Computed values

| compound | space group | case | method | density of states within about 0.4 eV of the Fermi level [states/eV per atom] |
|---|---|---|---|---|
| orthorhombic Hf4BN2 | Cmcm | neutral V_Hf (next to 2 B and 3 N), cell size N_atoms = 42 | PBEsol | 0.424 |